PBEsol predicts that HfZrC in Pmn2_1 has a bulk elastic modulus of 174 GPa.